H-covered Si(001)-(2×1) with unrebonded SB step edges, apart from the reacting sites, reaction Si3H8(g) → SiH(SiH3)2* + H* (dissociative adsorption) at two neighbouring atoms of a step's edge (bare Si and bare Si), lateral cell area of 4.73 nm² by transition-state theory on r2SCAN+rVV10 (remark: this method missed its lab check on barriers; a spin crossing wasn't calculated; its electronic state is in doubt) → log10 of the rate of crossing the barrier in s⁻¹ (from the gas at 1 Torr, per free site, 400 °C) 1.7, log10 of the rate of crossing the barrier in s⁻¹ (from the gas at 1 Torr, per free site, 600 °C) 1.8, log10 of the rate of crossing the barrier in s⁻¹ (from the gas at 1 Torr, per free site, 800 °C) 1.9, log10 of the rate of crossing the barrier in s⁻¹ (from the gas at 1 Torr, per free site, 1000 °C) 2.1, log10 of the rate constant of crossing the barrier in s⁻¹ (from the adsorbed state, 400 °C) 10.2, log10 of the rate constant of crossing the barrier in s⁻¹ (from the adsorbed state, 600 °C) 10.9
InGaZnO$_4$ (amorphous, quench rate = 3 K/ps), Zn atom (bonded to 4 O; 3.36 Å from the defect) at interstitial H (charge +1; as a hydroxyl; nearest metals Ga at 2.3 Å, Ga at 2.6 Å, In at 2.8 Å, Zn at 2.9 Å and In at 3.0 Å) by HSE06 on r2SCAN geometries (remark: such values missed their lab check; a learned potential made the glass; includes a lasting rearrangement of the glass) → quadrupole coupling C_Q of ⁶⁷Zn 36.1 MHz
adsorbed SiH$_2$Cl$_2$ on the mixed Ni/Si-terminated (111) surface of NiSi with an ethylcyclopentadienyl (EtCp) precoverage of 1.9 per nm², lateral cell area: 1.54 nm² by optB88-vdW//rev-vdW-DF2 (remark: the same calculation in rev-vdW-DF2 missed its lab check on clean surfaces; an adsorbed state may be short-lived) → adsorption energy (negative if bound) -0.62 eV
Ge-I, bismuth-vacancy complex, at the measured lattice, charge -2, spin 1/2, about Cs symmetry, nucleus: Ge with 3 Ge at 2.44 to 2.45 Å and 1 Bi at 2.73 Å, 4.62 Å from the atom with the most spin, mean of 2 alike by hybrid DFT (HSE06) (remark: probably depends on the cell's size; sensitive to the k-mesh) → net spin on the atom (in its Voronoi cell) 0.022 electrons, net s spin on the atom (in its PAW sphere) 0.001 electrons, net p spin on the atom (in its PAW sphere) 0.013 electrons
freestanding ($\bar{1}$11)-oriented monoclinic HfO$_2$ (P21/c) thin film with a thickness of 3 cation layers, after adsorption of 4 H$_2$O per 44 Å² on each of the two surfaces by HSE06 on r2SCAN+rVV10 geometries (remark: not checked against measurements; some molecules are loosely bound and turn easily; sensitive to the arrangement of H; the k-mesh can miss a band edge) → electron affinity (from the bulk band edge, mean of both faces) 0.55 eV
isolated Pb atom on substrate-free 1T-HfSe$_2$ single layer with a cross-layer Se vacancy pair on nearest-neighbour top and bottom sites by r2SCAN+rVV10 (remark: this method missed its lab check; may not be converged; the empty opening is metastable) → energy relative to the free atom (at the transition state for passing through) -2.44 eV, energy relative to bulk Pb (at the transition state for passing through) 0.67 eV, energy relative to an adatom on the pristine sheet (at the transition state for passing through) -0.58 eV
Mo at the Σ5 (210)[001] symmetric tilt grain boundary of Cu (fcc), solute in place of Cu, solute density per area 1.17 nm⁻² by DFT (PBEsol) (remark: the functionals differ on the solute's moment) → magnetic moment of the Mo solute 0.00 μB
p(2×1)-O/Mo(110) (0.5 ML, threefold hollow), C atom (bonded to 3 H and N; one of 8 alike) of intact adsorbed Hf(NMe2)4, θ = 0.89 nm⁻² by r2SCAN ΔSCF on r2SCAN+rVV10 geometries (remark: not checked against measurements; partly dissociated, with a bond stretched by over 18%; at best metastable, as a reacted form is lower; the hole is probably overscreened in this small cell; a charge-transfer final state, so the main line may lie higher) → core-level C 1s binding-energy shift (relative to C bonded to 3 H and N in gaseous Hf(NMe2)4, a mean over 8 such atoms, after adding the adsorbate-free surface's work function) 0.37 eV, final-state (screening) part of the C 1s shift (relative to C bonded to 3 H and N in gaseous Hf(NMe2)4, a mean over 8 such atoms, after adding the adsorbate-free surface's work function) -1.05 eV
zinc blende SiC, boron on the carbon site next to boron on the silicon site, 3C polytype, charge +1, C3v symmetry by DFT (r2SCAN) (remark: may depend on the cell's size and k-points) → mean distance from B to 3 C neighbours (for the defect's B nearest to C) 1.644 Å, mean distance from B to 3 Si neighbours (for the defect's B nearest to Si) 1.944 Å, net spin moment 1 μB
O-deficient orthorhombic Pca2_1 Hf$_{0.5}$Zr$_{0.5}$O$_2$ with uncompensated vacancies on 3.12% of the O sites, ε = +2% (biaxial), (111) film, Hf$_{16}$Zr$_{16}$O$_{62}$ SQS supercell, uniform P reversal, oxygen moving across the cation planes via a Pbcm structure by HSE06 on r2SCAN+rVV10 geometries → theoretical band gap (at the transition state) 2.51 eV
bare tetragonal SrTiO3(001), SrO-ended, ordered monolayer of the sulfonic acid C12H26O3S (R-SO3H → RSO3* + H*, R = dodecyl, H* on a surface anion), 3.3 molecules per nm², 1 per cell by optB88-vdW on rev-vdW-DF2 geometries (remark: not checked against measurements) → reaction energy per molecule (from the uncoated surface and the gas, negative if favourable) -4.29 eV
gas-phase proton-transfer reaction Ti(CH$_3$O)I$_3$ + CH$_3$OH → Ti(CH$_3$O)$_2$I$_2$ + HI by CCSD(T)//ωB97X-D3(BJ) (remark: the same calculation in ωB97M-V missed its lab check on transition metals' reaction enthalpies) → reaction enthalpy at 298 K -6.4 kJ/mol
TaAl$_3$ (space group I4/mmm), D0₂₂ structure, uniaxial compression along [110], other stresses relaxed by DFT (r2SCAN) → transverse strain (along [001], at 0.8% compressive strain) 0.1 %, transverse strain (along [001], at 2% compressive strain) 0.4 %, transverse strain (along [001], at 4% compressive strain) 0.7 %, transverse strain (along [001], at 6% compressive strain) 1.1 %, transverse strain (along [001], at 8% compressive strain) 1.4 %, transverse strain (along [001], at 10% compressive strain) 1.8 %
gas-phase dissociation Hf(iPr)(NMe2)3⁻ → Hf(NMe2)3⁻ + iPr by ωB97M-V//ωB97X-D3(BJ) (remark: not checked against measurements; the ion is at best metastable) → dissociation energy at 0 K 2.32 eV
zinc-blende GaP (space group F-43m), Cl on P's site, neutral, Cl relaxed off the site by hybrid DFT (HSE06) (remark: rough, as an atom is too loosely held to be harmonic) → stretching force constant between Cl and Ga (the 2 nearest Ga among the neighbors of Cl and of its starting site) 2.5 eV/Å², stretching force constant between Cl and Ga (the 3rd to 4th nearest Ga among the neighbors of Cl and of its starting site) 1.0 eV/Å²
amorphous In-Zn-O with In:Zn = 2:1, In atom (bonded to 5 O and 1 H; to 6 O without the defect; 2.31 Å from the defect) at an O vacancy holding two H (charge +2; as one H on metal and a hydroxyl; the missing O was bonded to 4 In; nearest metals In at 1.9 Å, In at 2.4 Å, In at 2.5 Å, In at 2.9 Å and Zn at 3.5 Å) by LAK on r2SCAN geometries (remark: such values missed their lab check, which had only other elements; a learned potential made the glass) → quadrupole coupling C_Q of ¹¹⁵In 273 MHz
adsorbate-free cubic-phase TaN(100) with structural distortion, surface Ta atom (bonded to 5 N, and to C of the adsorbate; 0.6 Å below the adsorbate-free surface's top heavy atom; one of 2 alike) beside intact adsorbed CoCp2, θ = 0.65 nm⁻² by RPBE ΔSCF on r2SCAN+rVV10 geometries (remark: its lab check passed, but had no case like this; the thin slab distorts; the surface is metastable, as it has a lower form; partly dissociated, with a bond stretched by over 18%; the slab is probably too thin, so it may be 0.4 eV off; its calibration, in a metal, may not carry over) → core-level Ta 4f7/2 binding energy (from the Fermi level, calibrated to one measured line) 23.67 eV
ZrO$_2$ + 6.25 at.% Ga (cation basis), orthorhombic Pbca, antipolar, with 1.56% of O sites empty to balance the dopant charge, film constrained in plane to the (001) net of the polar phase, biaxially strained by -2%, own lowest-energy orientation, alloy modeled by one Zr$_{30}$Ga$_2$O$_{63}$ SQS by r2SCAN+rVV10 (remark: not checked against measurements) → energy relative to the polar Pca21 film -22.9 meV per formula unit
F-adsorbed ZrN(100) (θ = 28.6 F/nm², initially adsorbate-free surface), A = 0.84 nm² per surface cell by r2SCAN+rVV10 (remark: a rebuilt layer, which a real surface needn't reach; from a provisional projection; its electronic state is in doubt; the slab may be too thin) → mean ICOHP of the intact back bonds to N before the modification (surface Zr bonded to 1 F of the added atoms) -3.19 eV, mean ICOHP of the intact back bonds to N after the modification (surface Zr bonded to 1 F of the added atoms) -3.50 eV
B1 MgO, sodium on the magnesium site next to a magnesium vacancy defect, charge -1, spin 1, about C2v symmetry, nucleus: Mg with 6 O at 2.02 to 2.16 Å, 2.02 Å from the atom with the most spin, mean of 2 alike by PBEsol on HSE06 geometries (remark: the isotropic part lacks core polarization) → isotropic ²⁵Mg hyperfine coupling a 1.27 MHz, axial ²⁵Mg hyperfine coupling b (A∥ = a + 2b) -0.10 MHz
clean platinum (111) surface, reaction WCl5 → WCl4* + Cl* (dissociative adsorption), lateral cell area of 1.07 nm² by r2SCAN+rVV10 (remark: this method missed its lab check on barriers; its electronic state is in doubt) → activation barrier (from the adsorbed state) 0.24 eV, transition-state energy (relative to the separated reactants) -2.71 eV, reverse barrier 0.68 eV
gas-phase proton-transfer reaction NiCl$_2$ + HBr → NiBrCl + HCl by r2SCAN-D4//ωB97X-D3(BJ) (remark: the same calculation in ωB97M-V missed its lab check on transition metals' reaction enthalpies) → reaction enthalpy at 298 K -13.8 kJ/mol
S-doped In$_2$O$_3$ (Ia-3, 4.8×10²⁰ cm⁻³, 1.04% of O sites substituted), periodic dopants in charge state q = 0, undoped lattice parameters from r2SCAN, w/o SOC by LAK on r2SCAN geometries (remark: not checked against measurements) → number of free carriers per dopant in the host's bands 0.00
Ru(0001)/β-Si$_3$N$_4$(0001) CSL heterointerface containing Pt, one solute per 1.58 nm² of interface, lattice-matched at 25:3 surface cells with a 30° twist, mismatch strain of 2.6% and 2.6% taken up by Si$_3$N$_4$ by RPBE (remark: the same calculation in r2SCAN missed its lab check; an idealized interface, with no sites tried inside the Si3N4; the fracture surfaces are metastable) → Rice-Wang change in the work of separation per solute atom (negative if embrittling) (solute on the Ru fracture surface) -0.07 eV
Langmuir–Hinshelwood step SiH$_4$* + Cl* → SiH$_3$* + HCl* on Cl-precovered (9.9 Cl per nm²), Si-terminated CoSi$_2$(111), lateral cell area: 1.12 nm² by rev-vdW-DF2 (remark: not checked against measurements; the surface itself rearranges; the layer rearranges into a lower form than its reference; an adsorbed state may be short-lived; the layer has a lower arrangement that the search missed; may include a further rebuilding of the surface) → reaction energy (each species adsorbed separately) 0.87 eV
amorphous HfO2 on amorphous InGaZnO4, O atom (bonded to 1 Ga at 1.79 Å, 1 Zn at 1.95 Å and 1 In at 2.23 Å; 2.7 Å from the defect's centre; 5.0 Å into the amorphous InGaZnO4 from the interface) at an O vacancy (charge +2; 6.3 Å into the amorphous InGaZnO4 from the interface) in a stack by PBEsol ΔSCF on HSE06 geometries (remark: atoms' shifts narrowly missed their lab check; one small model of the interface; includes a wider rearrangement of the stack; atoms move off their sites) → core-level O 1s binding-energy shift (relative to the same atom without the defect) 0.14 eV, initial-state part of the O 1s shift (relative to the same atom without the defect) 0.16 eV, final-state (screening) part of the O 1s shift (relative to the same atom without the defect) -0.02 eV
amorphous Ga-Zn-O with Ga:Zn = 5:1, O atom (bonded to 2 Ga and 1 Zn at 1.87 to 1.97 Å), defect-free, melt-quenched sample 3 by HSE06 on r2SCAN geometries (remark: such values missed their lab check; a learned potential made the glass) → quadrupole coupling C_Q of ¹⁷O 5.96 MHz
dehydrated a-SiO$_2$ (strained, exposed Si sites, 1.4 free OH nm⁻²), Si atom (bonded to H and 3 N) of intact adsorbed SiH(NMe2)3, θ = 0.69 nm⁻² by r2SCAN on r2SCAN+rVV10 geometries (remark: one small patch, and a learned potential made the glass; the surface is metastable, as it has a lower form; at best metastable, as a reacted form is lower) → Bader charge of Si (ground state) 2.95 e, Bader charge of Si (with the core hole, counting its charge) 2.65 e, adsorbate's gain of Bader electrons with the core hole (which overstates the charge transfer) 0.10
amorphous In-Zn-O with In:Zn = 1:5, O atom (bonded to 4 Zn; 2.72 Å from the defect) at an O vacancy holding two H (charge 0; as two H on metals; the missing O was bonded to 4 Zn; nearest metals Zn at 1.7 Å, Zn at 2.0 Å, Zn at 2.1 Å, Zn at 2.6 Å and In at 3.1 Å) by DFT (r2SCAN) (remark: not checked against measurements; a learned potential made the glass; with the core hole its sign may differ) → initial-state O 1s binding-energy shift (relative to its element's mean in the defect-free film) -0.03 eV, initial-state O 1s binding-energy shift (relative to the same atom without the defect) -0.10 eV
cubic Y2O3 (space group Ia-3), Ge on Y's site next to Zr on Y's site, charge +1, spin 1/2, on the Y site with 6 O at a mean 2.28 Å and the Y site with 6 O at a mean 2.28 Å, about C1 symmetry, nucleus: Zr with 6 O at 2.00 to 2.21 Å, part of the defect, 3.87 Å from the atom with the most spin by PBEsol on HSE06 geometries (remark: this charge is never the stable one) → quadrupole coupling eQVzz/h of ⁹¹Zr -42.4 MHz, net spin on the atom (in its Voronoi cell) 0.007 electrons
Cl diffusion along the Cu(111)/N-terminated WC-type TaN(0001) coincidence interface, periodic interface cell with 4:3 surface cells, 30° between the lattices, TaN strain -0.6% × -0.6% by DFT (r2SCAN) (remark: this method missed its lab check; an idealized interface) → energy of the substitutional Cl above the most stable state of Cl there 0.16 eV, energy of the pair of substitutional Cl and a vacancy on Cu sites above the most stable state of Cl there 0.00 eV
polar orthorhombic (Pca21) ZrO2 with Sr on 6.25% of the cation sites and compensating vacancies on 3.12% of the O sites, clamped to the polar phase's (001) plane at -2% biaxial strain, in its own lowest orientation, one quasi-random Zr30Sr2O62 cell by r2SCAN+rVV10 (remark: not checked against measurements) → energy relative to the polar Pca21 film -23.6 meV per formula unit